Simulation summary

crystal & space group & system & theory & remark & result \\
\hline
zinc blende ZnO with Ca on 41.7% of the cation sites & - & stress-free, one quasi-random Zn28Ca20O48 cell & DFT (r2SCAN) & not checked against measurements & E − E_wz 48.4 meV per formula unit \\
amorphous mixed oxide of indium, gallium and zinc in the atomic proportions 3:2:1 & - & O atom (neighbours Ga at 1.84 Å (which has 4 O), Ga at 1.86 Å (4 O), Zn at 2.13 Å (4 O), In at 2.62 Å (6 O)), sample 3, generated by quenching, no defect introduced, smeared by 1 eV, energy axis anchored to the peak position measured for ZnO & r2SCAN with half a core hole & such values missed their lab check; a learned potential made the glass & oxygen K-edge XAS onset (0.25 Mb cross-section threshold) 532.45 eV; center of mass of the O K-edge XAS spectrum between 528 and 548 eV 539.11 eV; energy of the 1st of 3 peaks in the oxygen K-edge X-ray absorption spectrum 536.6 eV; O K-edge NEXAFS peak energy (2nd peak out of 3) 538.3 eV; energy of the 3rd of 3 peaks in the O K-edge XAS spectrum 545.9 eV \\
Hf(NMe2)4 adsorbed on fluorinated hexagonal La2O3(0001), with 15.0 F per nm² & - & non-dissociative adsorption, θ = 0.83 nm⁻² & r2SCAN+rVV10 & one of several forms of this termination; the surface is metastable, as it has a lower form & energy cost of deforming the surface to its adsorbed geometry 0.35 eV; deformation energy of the adsorbate 0.95 eV; interaction energy of the deformed adsorbate and surface -3.25 eV; non-local dispersion part of the adsorption energy -0.94 eV \\
the reaction N2H4* → NH2NH* + H* on Ru(0001) precovered with 1.9 (MeCp) per nm² & - & 1.59 nm² cell & optB88-vdW//rev-vdW-DF2 & not checked against measurements & reaction energy with each species adsorbed separately -0.85 eV \\
GaN:Be,Si (4.17 and 4.17 cat%, respectively), layered hexagonal structure with the layers fixed flat & - & cell and ions relaxed to zero stress, single Ga44Be2Si2N48 SQS cell & DFT (r2SCAN) & not checked against measurements & E − E_wz 488.6 meV per formula unit \\
the reaction ZrHCp2Cl* → ZrCp2Cl* + H* on Al-terminated D023-ZrAl3(110) & - & - & RPBE//rev-vdW-DF2 & an earlier saddle may be higher & activation energy from the adsorbed reactant 1.02 eV \\
single Ti adatom at a type-A step edge (square microfacet) of Co(0001) & - & - & RPBE & - & d(Co)_min at the bottom of the step 2.36 Å; Bader charge at the step's foot 1.04 e; magnitude of the Hirshfeld spin moment at the step's foot 1.13 μB \\
ordered Hf0.5Zr0.5O2 & Pc & nitrogen–titanium defect pair (N_O–Ti_Hf), polar orthorhombic phase, Hf and Zr in alternate (001) planes, charge -1, on the O site with 2 Hf at 2.12 to 2.24 Å and 2 Zr at 2.15 to 2.26 Å, atom: N with 1 Ti at 1.90 Å, 2 Zr at 2.15 to 2.26 Å and 1 Hf at 2.23 Å, part of the defect & HSE06 ΔSCF on r2SCAN geometries & such values missed their lab check & N 1s core-level binding energy shift relative to substitutional N on the O site in charge state -1 0.31 eV \\
α-quartz GeO2 & P3121 & Al on Ge's site next to N on O's site, in its lowest form at each charge & hybrid DFT (HSE06) & the pair may not be bound; the supercell may bias an open shell's anisotropy; not checked against measurements & formation energy change ΔE_form at the VBM for defect charge -1 and a -1.5% hydrostatic change in cell volume 22 meV; formation energy change ΔE_form at the VBM for defect charge -1 and a +1.5% hydrostatic change in cell volume -25 meV; formation energy at -2% (001) biaxial strain relative to the unstrained crystal, charge state -1, Fermi level at the valence band maximum 45 meV; formation energy at +2% (001) biaxial strain relative to the unstrained crystal, charge state -1, Fermi level at the valence band maximum -79 meV; formation energy at -1% strain under [100] uniaxial stress relative to the unstrained crystal, charge state -1, energetically most favourable orientation, Fermi level at the valence band maximum 2 meV; formation energy at +1% strain under [100] uniaxial stress relative to the unstrained crystal, charge state -1, energetically most favourable orientation, Fermi level at the valence band maximum -28 meV \\
Pt(MeCp)Me3 adsorbed on fluorinated bixbyite Y2O3(111), with 3.1 bridging F per nm² & - & non-dissociative adsorption, θ = 0.52 nm⁻² & r2SCAN+rVV10 & - & Q_Bader(adsorbate), net 0.00 e; VL shift upon adsorption -0.19 eV \\
(001)-(2×1) surface of Ge, clean away from the reaction site & - & reaction SiCl2* → SiCl* + Cl* (decomposition of an adsorbed fragment; the group's Cl moves to a surface Ge atom that is two bonds from its site) bridging the two atoms of one dimer (Ge and Ge), surface supercell of 2.56 nm² & transition-state theory on r2SCAN+rVV10 & this method missed its lab check on barriers & decadic logarithm of the kinetic constant for passing over the barrier, k in s⁻¹, at 300 °C 5.2; decadic logarithm of the kinetic constant for passing over the barrier, k in s⁻¹, at 400 °C 6.3; decadic logarithm of the kinetic constant for passing over the barrier, k in s⁻¹, at 500 °C 7.1 \\
zinc-blende ZnS & F-43m & P on S's site, in the growth that favours it most, with chemical potentials relative to the elements of -0.4 eV for P and -1.77 eV for S & r2SCAN with HSE06 band edges & not checked against measurements & E_f(q = -1, E_F = E_VBM) 2.32 eV; E_form (E_F at midgap) 0.63 eV \\